DFT results

HSE06 run on CaCuW2O8 [P-1] (remark: doubtful) finished: computed max. energy gap near EF = 3.106 eV